DFT results

With HSE, we obtain for a (100) slab of tetragonal potassium borohydride (KBH4) [P4_2/nmc] (film 7.0 angstroms in thickness) a computed smallest direct gap of 6.226 eV.
With HISS, we obtain for a (110) slab of orthorhombic Ga2NP [Pmc2_1] (film 12.1 angstroms in thickness) a computed smallest direct gap of 2.486 eV.
Calculations on a (110) slab of rocksalt lithium iodide (film 10.5 angstroms in thickness) with HSE yield a computed smallest direct gap of 4.553 eV. Measurements on bulk LiI (Fm-3m) find a band gap of 5.9 eV.
With vdW-DF2, we obtain for AgCd2AlS4 [I-42m] a computed smallest direct gap of 1.280 eV.